1. zinc metasilicate in #72, Nb dopant on a Zn site (NbZn), 25% Nb: r2SCAN0 (remark: doubtful: differences from other cells or methods may come from unequal k-meshes, smearings or other settings) largest local magnetic moment (spin contribution) 1.446 μB
2. NiPt₂(001) surface in #141, 22.8 Å film: r2SCAN largest local magnetic moment (spin contribution) 1.049 μB
3. As₂Ba₂MnO₈ in #2: r2SCAN+rVV10 (remark: doubtful: it relaxed to a cell whose proportions differ from the given one's by over 8%) largest local magnetic moment (spin contribution) 4.286 μB
4. O₄PuSr in #166: PBEsol+U largest local magnetic moment (spin contribution) 2.531 μB
5. NpOSe in P4/nmm: PBEsol largest local magnetic moment (spin contribution) 3.183 μB
6. As₂In₆NP₃ in #6, neutral In vacancy (VIn) (site 5 of 6), 24-atom cell: r2SCAN largest local magnetic moment (spin contribution) 0.435 μB
7. chromium antimony triselenide in #62: r2SCAN largest local magnetic moment (spin contribution) 3.057 μB
8. Co₅NiSi₆Zr in #35: LDA (remark: doubtful: the smearing may have much effect on the result) largest local magnetic moment (spin contribution) 0.000 μB
9. BiCuMnSe₃(010) surface in #11, 5.9 Å film: HISS (remark: not the ground state) largest local magnetic moment (spin contribution) 4.330 μB
10. FeCo3Ga2 in P4/mmm, Mn substituting for Fe, 1 in 4: HSE06 largest local magnetic moment (spin contribution) 3.607 μB
11. CsIrO₄Rb₂ in #119, neutral O vacancy (VO), 32-atom cell: r2SCAN largest local magnetic moment (spin contribution) 1.037 μB
12. anti-ReO3 copper nitride, Mo dopant on a Cu site (MoCu), 1 in 24: HSE06 (remark: doubtful: differences from other cells or methods may come from unequal k-meshes, smearings or other settings) largest local magnetic moment (spin contribution) 0.536 μB